{"compound": "amorphous In-Ga-Zn oxide (In:Ga:Zn = 3:2:1)", "system": "O atom (neighbours Ga at 1.93 Å (which has 4 O), In at 2.04 Å (4 O), In at 2.22 Å (5 O), Zn at 2.23 Å (5 O); 2.28 Å from the defect) at an O vacancy holding one H (charge -1; as H on metal; the missing O was bonded to 1 In, 2 Ga and 1 Zn; nearest metals Ga at 1.8 Å, Ga at 2.2 Å, In at 2.5 Å, Ga at 3.0 Å and Zn at 3.2 Å)", "method": "r²SCAN", "remark": "such values missed their lab check; a learned potential made the glass; it may ionize in a larger cell; metals trap two of the electrons, and in HSE06 such forms are almost never as stable as charge +1; includes a lasting rearrangement of the glass", "NQCC C_Q for ¹⁷O [MHz]": 3.37, "EFG asymmetry parameter η": 0.72}
{"compound": "amorphous In-Ga oxide (In:Ga = 2:1)", "system": "O atom (bonded to 3 In; 1.67 Å from the defect) at interstitial H (charge +1; as a hydroxyl; nearest metals In at 2.3 Å, In at 2.6 Å, In at 2.7 Å, In at 2.7 Å and Ga at 3.0 Å)", "method": "LAK on r2SCAN geometries", "remark": "such values missed their lab check; a learned potential made the glass", "NQCC C_Q for ¹⁷O [MHz]": 4.10}
{"compound": "a-Ga-Zn-O (cation ratio Ga:Zn = 2:1)", "system": "O atom (bonded to 2 Ga and 1 Zn; 3.92 Å from the defect) at an O vacancy (charge +2; the missing O was bonded to 2 Ga and 2 Zn; nearest metals Ga at 2.2 Å, Zn at 2.4 Å, Ga at 2.4 Å, Zn at 2.7 Å and Zn at 2.8 Å)", "method": "r²SCAN", "remark": "such values missed their lab check; a learned potential made the glass", "NQCC C_Q for ¹⁷O [MHz]": -2.47, "EFG asymmetry parameter η": 0.08}
{"compound": "a-In-Ga-O (cation ratio In:Ga = 1:5)", "system": "O atom (of a hydroxyl; neighbours Ga at 1.89 Å (which has 4 O), Ga at 1.91 Å (5 O); H at 0.972 Å; 0.97 Å from the defect) at interstitial H (charge -1; as a hydroxyl; nearest metals Ga at 2.5 Å, Ga at 2.6 Å, Ga at 2.8 Å, Ga at 3.0 Å and Ga at 3.2 Å)", "method": "LAK on r2SCAN geometries", "remark": "such values missed their lab check; a learned potential made the glass; metals trap two of the electrons, and in HSE06 such forms are almost never as stable as charge +1; includes a lasting rearrangement of the glass", "NQCC C_Q for ¹⁷O [MHz]": 6.88, "EFG asymmetry parameter η": 0.89}
{"compound": "In-Ga-Zn oxide (amorphous, 1:4:1 metal atomic ratio)", "system": "O atom (bonded to 3 Ga; 2.96 Å from the defect) at interstitial H (charge +1; as a hydroxyl; nearest metals Ga at 2.3 Å, In at 2.5 Å, In at 2.5 Å, Ga at 2.6 Å and Ga at 2.8 Å)", "method": "r²SCAN", "remark": "such values missed their lab check; a learned potential made the glass", "NQCC C_Q for ¹⁷O [MHz]": 5.88, "EFG asymmetry parameter η": 0.39}
{"compound": "a-In-Zn-O (cation ratio In:Zn = 2:1)", "system": "O atom (bonded to 3 In; 2.51 Å from the defect) at an O vacancy (charge +2; the missing O was bonded to 3 In and 1 Zn; nearest metals Zn at 2.0 Å, In at 2.4 Å, In at 2.5 Å, In at 2.6 Å and In at 3.3 Å)", "method": "LAK on r2SCAN geometries", "remark": "such values missed their lab check; a learned potential made the glass; the sign means little, as η is near 1", "NQCC C_Q for ¹⁷O [MHz]": 3.49}
{"compound": "a-Ga-Zn-O (cation ratio Ga:Zn = 5:1)", "system": "O atom (bonded to 3 Ga; 3.89 Å from the defect) at an O vacancy (charge +2; the missing O was bonded to 3 Ga; nearest metals Ga at 2.0 Å, Ga at 2.2 Å, Ga at 2.2 Å, Ga at 3.1 Å and Ga at 3.6 Å)", "method": "HSE06 on r2SCAN geometries", "remark": "such values missed their lab check; a learned potential made the glass", "NQCC C_Q for ¹⁷O [MHz]": 4.90}
{"compound": "amorphous In-Ga-Zn oxide (In:Ga:Zn = 3:1:1)", "system": "O atom (bonded to 4 In; 2.63 Å from the defect) at an O vacancy holding two H (charge +2; as one H on metal and a hydroxyl; the missing O was bonded to 2 In and 1 Ga; nearest metals Ga at 1.7 Å, In at 2.3 Å, In at 2.9 Å, In at 3.3 Å and Zn at 3.4 Å)", "method": "r²SCAN", "remark": "such values missed their lab check; a learned potential made the glass; includes a lasting rearrangement of the glass; the sign means little, as η is near 1", "NQCC C_Q for ¹⁷O [MHz]": 1.99, "EFG asymmetry parameter η": 0.97}
{"compound": "In-Ga-Zn oxide (amorphous, 1:2:1 metal atomic ratio)", "system": "O atom (bonded to 1 In, 1 Ga and 1 Zn; 2.57 Å from the defect) at interstitial H (charge +1; as a hydroxyl; nearest metals Ga at 2.3 Å, Ga at 2.4 Å, In at 2.8 Å, Ga at 2.9 Å and In at 3.0 Å)", "method": "LAK on r2SCAN geometries", "remark": "such values missed their lab check; a learned potential made the glass; includes a lasting rearrangement of the glass", "NQCC C_Q for ¹⁷O [MHz]": 3.76}
{"compound": "In-Ga-Zn oxide (amorphous, 2:3:1 metal atomic ratio)", "system": "O atom (bonded to 3 Ga; 3.62 Å from the defect) at an O vacancy holding one H (charge -1; as H on metal; the missing O was bonded to 2 In and 2 Ga; nearest metals Ga at 1.8 Å, In at 2.4 Å, Ga at 2.5 Å, In at 3.1 Å and In at 3.3 Å)", "method": "r²SCAN", "remark": "such values missed their lab check; a learned potential made the glass; it may ionize in a larger cell; metals trap two of the electrons, and in HSE06 such forms are almost never as stable as charge +1", "NQCC C_Q for ¹⁷O [MHz]": 6.14, "EFG asymmetry parameter η": 0.06}
{"compound": "amorphous Ga-Zn oxide (Ga:Zn = 1:1)", "system": "O atom (bonded to 4 Zn; 3.11 Å from the defect) at an O vacancy holding one H (charge +1; as H on metal; the missing O was bonded to 2 Ga and 2 Zn; nearest metals Ga at 1.8 Å, Ga at 2.1 Å, Zn at 2.4 Å, Zn at 2.4 Å and Zn at 3.5 Å)", "method": "r²SCAN", "remark": "such values missed their lab check; a learned potential made the glass", "NQCC C_Q for ¹⁷O [MHz]": -1.18, "EFG asymmetry parameter η": 0.35}
{"compound": "InGaZnO4 in a low-density amorphous state at 5.24 g/cm³", "system": "O atom (bonded to 3 In and 1 Zn; 3.37 Å from the defect) at an O vacancy with one H 4.2 Å away (charge -1; as H on metal; the missing O was bonded to 2 In and 1 Zn; the metals nearest to the vacant site are In at 1.6 Å, In at 1.8 Å, Zn at 2.2 Å, Zn at 2.6 Å and In at 3.4 Å)", "method": "HSE06 on r2SCAN geometries", "remark": "such values missed their lab check; a learned potential made the glass; metals trap two of the electrons, and in HSE06 such forms are almost never as stable as charge +1; the sign means little, as η is near 1", "NQCC C_Q for ¹⁷O [MHz]": -3.68}
{"compound": "In-Ga-Zn oxide (amorphous, 1:3:2 metal atomic ratio)", "system": "O atom (bonded to 1 In, 1 Ga and 1 Zn; 2.77 Å from the defect) at an O vacancy with one H 3.9 Å away (charge -1; as H on metal; the missing O was bonded to 1 Ga and 3 Zn; the metals nearest to the vacant site are Ga at 1.6 Å, Zn at 1.6 Å, Ga at 2.0 Å, Ga at 3.2 Å and Ga at 3.3 Å)", "method": "LAK on r2SCAN geometries", "remark": "such values missed their lab check; a learned potential made the glass; it may ionize in a larger cell; metals trap two of the electrons, and in HSE06 such forms are almost never as stable as charge +1", "NQCC C_Q for ¹⁷O [MHz]": 3.63}
{"compound": "a-In-Zn-O (cation ratio In:Zn = 1:2)", "system": "O atom (bonded to 1 In and 3 Zn; 2.65 Å from the defect) at interstitial H (charge -1; as H on metal; nearest metals Zn at 1.7 Å, Zn at 1.7 Å, Zn at 2.6 Å, Zn at 2.7 Å and Zn at 2.9 Å)", "method": "r²SCAN", "remark": "such values missed their lab check; a learned potential made the glass; usually not the lowest form at this charge; includes a lasting rearrangement of the glass", "NQCC C_Q for ¹⁷O [MHz]": -1.32, "EFG asymmetry parameter η": 0.85}
{"compound": "a-Ga-Zn-O (cation ratio Ga:Zn = 1:2)", "system": "O atom (bonded to 1 Ga and 3 Zn; 2.26 Å from the defect) at an O vacancy (charge +2; the missing O was bonded to 1 Ga and 2 Zn; nearest metals Zn at 1.7 Å, Ga at 2.6 Å, Zn at 3.1 Å, Zn at 3.2 Å and Ga at 3.3 Å)", "method": "r²SCAN", "remark": "such values missed their lab check; a learned potential made the glass; the sign means little, as η is near 1", "NQCC C_Q for ¹⁷O [MHz]": -1.21, "EFG asymmetry parameter η": 0.93}
{"compound": "amorphous form of Ga2O3", "system": "O atom (bonded to 3 Ga; 2.44 Å from the defect) at interstitial H (charge -1; as a hydroxyl; nearest metals Ga at 2.4 Å, Ga at 2.5 Å, Ga at 2.6 Å, Ga at 2.6 Å and Ga at 2.9 Å)", "method": "LAK on r2SCAN geometries", "remark": "such values missed their lab check; a learned potential made the glass; metals trap two of the electrons; includes a lasting rearrangement of the glass", "NQCC C_Q for ¹⁷O [MHz]": 5.66}